Computed values

According to HSE06@PBE, a sheet of brucite MgH2O2 [P-3m1] (5 layers) has an electron affinity of 0.9 eV.
At the WC level, the (010) surface of brookite TiO2 [Pbca] (13.8 Å film) shows an electron affinity of 5.6 eV. As measured, TiO2 (phase not stated) has an electron affinity of 4.2 eV (approximate, solar cell photoanode).
At the DFT (PBE) level, a (11-20)-oriented surface of rhombohedral CaN2ScTl [#160] (6.8 Å thick) shows an electron affinity of 2.3 eV.
At the DFT (PBEsol) level, a (0 1 0)-oriented surface of orthorhombic aluminum niobate [#60] (16.9 Å thick) shows an electron affinity of 4.1 eV.